Simulation summary

A Zn atom (bonded to 4 O at 1.90 to 2.06 Å) in amorphous In-Ga-Zn-O (In:Ga:Zn = 2:1:3) (defect-free, quenched sample 3) was studied in LAK on r2SCAN geometries (remark: such values missed their lab check; a learned potential made the glass), where its quadrupole coupling C_Q of ⁶⁷Zn equals 38.9 MHz.

A Ga atom (neighbours O at 1.82, 1.83 and 1.88 Å; H at 1.61 Å; nearest metal Zn at 2.91 Å; 1.61 Å from the defect) at an O vacancy holding two H (charge 0; as two H on metals; the missing O was bonded to 1 Ga and 3 Zn; nearest metals Ga at 1.6 Å, Zn at 2.1 Å, Zn at 2.2 Å, Zn at 2.7 Å and Zn at 3.4 Å) in amorphous In-Ga-Zn-O (In:Ga:Zn = 1:3:6) was studied in LAK ΔSCF on r2SCAN geometries (remark: not checked against measurements; a learned potential made the glass), where its core-level Ga 2p binding-energy shift (relative to its element's mean in the defect-free film) equals 0.09 eV.

Within HSE06, a substitutional magnesium impurity at the aluminum site in ordered In₀.₅Al₀.₅P (space group P4̄m2) is found to have a distance from the Mg atom to its nearest neighbour, P (charge 0) of 2.49 Å and a displacement of the Mg atom from the lattice site (charge 0) of 0.02 Å.

Within r2SCAN+rVV10 on rescaled rev-vdW-DF2 geometries, near-surface H diffusion into the Al-terminated NiAl(100) slab (the most weakly bound atom of an adsorbed layer of 10.6 H atoms/nm² (7 per cell), with the others left on the surface, from its most stable site on the surface to that up to 2.15 Å deep) (remark: not checked against measurements) is found to have an overall barrier (without zero-point energy) of 0.71 eV.

Within HSE06 (relaxed in HSE06), interstitial H in amorphous In-Ga-Mg-O with an In:Ga:Mg atomic ratio of 1:1:1 (remark: a learned potential made the glass; not checked against measurements; some of its traps are shallow in r2SCAN, and may ionise in a larger cell) is found to have a standard deviation over sites of the energy as a hydroxyl beside two trapped electrons less that as a hydride (charge -1) of 0.40 eV.

Within r2SCAN+rVV10, the reaction Si-O + CH3OH → Si-OCH3 + H-O of one molecule with one Si-O bond in bridged organosilica glass (SiCOH) with 25% CH₂ and 75% O bridges (simulated as Si₃₂C₁₆O₄₈H₃₂) (at one 1.64 Å bond picked for a low transition state, with the attacked Si bonded to 3 O and 1 C, and the leaving O to 2 Si at an angle of 131° to the bond, in the product) (remark: the glass is a bond-switching model) is found to have a distance from the attacked Si to the leaving O of 3.26 Å, a distance from the attacked Si to the molecule's O of 1.66 Å, a distance from the molecule's O to the transferred H of 1.77 Å and a distance from the leaving O to the transferred H of 0.97 Å.

Within HSE06 on r2SCAN geometries, Al_Si substitutional defect at a 90° Shockley partial with C core in SiC (space group F4̄3m) (Burgers vector 1/6⟨112⟩, line along ⟨110⟩, glide plane (111), core structure: glide set, with the double-period reconstruction, one defect per 12.3 Å of line) (remark: the same calculation in r2SCAN missed its lab check in Si) is found to have a binding energy to the dislocation (positive if they attract, Fermi level 0.55 eV above the valence band) of 0.51 eV and a binding energy to the dislocation (positive if they attract, Fermi level 2.23 eV above the valence band) of 0.51 eV.

a vacancy on the Si site with added H near the Si₃N₄/Si(001) interface (3.8 Å into the Si from interface 1) was studied in HISS (remark: one site in one model; the defect moves or rebonds away from this site; includes a wider rearrangement of the stack; the carrier is trapped on other atoms nearby; the passivant doesn't stay bonded at the defect; not checked against measurements), where its passivation reaction energy (negative if exothermic) exchanging atoms with H2 molecules (Fermi level at mid-gap of Si) equals -0.25 eV.

Within LAK on r2SCAN geometries, a Ga atom (bonded to 4 O; 3.48 Å from the defect) at interstitial H (charge +1; as a hydroxyl; nearest metals Ga at 2.5 Å, Zn at 2.6 Å, Zn at 2.7 Å, Ga at 2.8 Å and Zn at 3.0 Å) in amorphous Ga-Zn oxide (Ga:Zn = 1:2) (remark: such values missed their lab check; a learned potential made the glass; includes a lasting rearrangement of the glass) is found to have a quadrupole coupling C_Q of ⁷¹Ga of 12.1 MHz.

Within ωB97M-V/C-PCM//B3LYP-D4, the aqueous cleavage of the Ge-O bond of Ge(GeH3)3-OH (a cluster model of germanium) by F⁻ (3 further explicit waters, etchant at 1 mol/L, an alternative to the lowest path found, associative path) (remark: this method missed its lab check; rough, as a constrained structure stands in for a saddle) is found to have a Gibbs energy barrier at 25 °C (largest rise from the reactants or any minimum reached first) of 76.5 kJ/mol.

One He atom in amorphous phase of Y₂O₃ (at one cell's bottleneck, in a ring of 3 Y and 3 O atoms, centred 1.93 Å from the nearest atom of the undisturbed glass, closest contact He to O 2.12 Å, at the transition state) was studied in r2SCAN+rVV10 (remark: a learned potential made the glass), where its harmonic wavenumber of the guest with the glass held still (highest mode) equals 770 cm-1 and its harmonic wavenumber of the guest with the glass held still (2nd highest mode) equals 610 cm-1.

A substitutional chromium impurity at the gallium site in GaP (charge -2, spin 5/2, about Td symmetry, nucleus: Ga with 4 P at 2.35 to 2.36 Å, 7.72 Å from the atom with the most spin, mean of 12 alike) was studied in DD-PBE0 on HSE06 geometries, where its net spin on the atom (in its Voronoi cell) equals 0.004 electrons.